Computed values

Within PBEsol+DMFT, Mg₂Co₂Sn (space group P4/mbm, tetragonal) is found to have a largest paramagnetic-state d-shell local moment at long times of 0.284 Bohr magnetons, a largest instantaneous d-electron local moment of 1.357 Bohr magnetons and a quasi-particle mass in units of the bare band mass of 1.522.
Within PBEsol+DMFT, LiCoN (space group Pmn2₁, orthorhombic) (ε_biax = +3% in the (010) plane) is found to have a largest paramagnetic-state d-shell local moment at long times of 0.292 Bohr magnetons, a largest instantaneous d-electron local moment of 1.602 Bohr magnetons and a quasi-particle mass in units of the bare band mass of 1.504.
Within PBEsol+DMFT, TiMnCoGa (space group F4̄3m, cubic) ((001) in-plane biaxial strain of -2.4%, no out-of-plane cell relaxation) is found to have a largest paramagnetic-state d-shell local moment at long times of 1.050 Bohr magnetons, a largest instantaneous d-electron local moment of 2.056 Bohr magnetons and a quasi-particle mass in units of the bare band mass of 1.805.
Within PBEsol+DMFT, Mg4CuS5 (space group Immm) is found to have a largest paramagnetic-state d-shell local moment at long times of 0.018 Bohr magnetons, a largest instantaneous d-electron local moment of 0.313 Bohr magnetons and a quasi-particle mass in units of the bare band mass of 1.002.